Simulation summary

Task: estimate the DFT-HSE06 result for tetragonal Cu₆HgTi₂Se₈ in P-4m2.
Answer: average volume per atom 23 Å³ per atom

As measured, CaAl4O7 (C2/c) has a density of 2.9 g/cm³.
Task: estimate the DFT-r2SCAN result for CaAl4O7 in C2/c.
Answer: density 2.90 g/cm^3, decomposition energy (negative if stable) 3 meV per atom and cohesive energy per atom 6.34 eV/atom

Q: What does DFT-r2SCAN give for the (230) surface of MgAl3As3Te in Pmn21?
A: The γ_surf is 0.5 J/m².

Q: What does DFT-r2SCAN give for ZnBeO2 in I-42d?
A: The orientationally averaged coefficient of linear thermal expansion α_L at 300 K from fully quasiharmonic r²SCAN calculations is 5.5 ppm/K, the percentage of the positive CTE contribution offset by negative-Grüneisen modes at 300 K (r2SCAN) is 4 % and the r2SCAN lattice thermal conductivity to linear CTE ratio κ_L/α at 300 K is 4.97 MW/m.

Task: estimate the Boltzmann equation in the hybrid HSE06 result for orthorhombic Ca₂SnO₄ (dicalcium stannate) in Pbca (temperature: 300).
Answer: average lattice thermal conductivity at 300 K (HSE06) 6.18 W/m·K, κ_L along the lowest-κ direction at 300 K (HSE06, BTE) 5.91 W/m·K, anisotropy factor κ_lat(max)/κ_lat(min) at T = 300 K from the BTE with the HSE06 hybrid functional 1.09, HSE06 average phonon linewidth-to-frequency ratio at 300 K 1.9 % and HSE06 BTE fraction of phonon thermal conductivity arising from intermode tunneling at 300 K 9.42 %

Task: estimate the DFT-r2SCAN result for the (110) surface of tetragonal ZrSn₂O₆ in P4₂/mnm.
Answer: γ_surf 1.3 J/m²

Q: What does DFT-r2SCAN give for the (111) surface of orthorhombic Cr₂C (dichromium carbide) in Pbcn?
A: The γ_surf is 2.3 J/m².

Q: What does DFT-r2SCAN give for monoclinic Sc₃Ni₂Os₄ in C2/m?
A: The magnetic moment is 0.0 μB/atom.

Task: estimate the r2SCAN+rVV10 result for cubic InGa₃ in Pm-3m.
Answer: average volume per atom 20 Å³ per atom

Task: estimate the r2SCAN, from the optical spectrum result for tetragonal Al₂WN₃ in I4/mmm.
Answer: ω_p,intra 5.15 eV

Task: estimate the PBEsol, with HSE06's band energies result for orthorhombic ScTeBr in Pmmn (carriers: electrons).
Answer: electron mobility μ_e along the most favorable axis, from full electron–phonon matrix elements 19 cm²/(V s), product of the electron mobility and the 3/2 power of the relative DOS effective mass 37 cm²/(V s), electron momentum scattering time 9 fs, n-type Seebeck coefficient magnitude predicted by that model for 10¹⁸ carriers/cm³ 530 μV K⁻¹, relative contribution of acoustic phonons to the resistivity for conduction electrons, to the nearest 5 per cent 0.00 % and electron density-of-states effective mass (HSE06) 1.86 m0

Q: What does r2SCAN+rVV10 give for rhombohedral Ca₄PbTe₅ in R-3m?
A: The compression modulus is 42 GPa.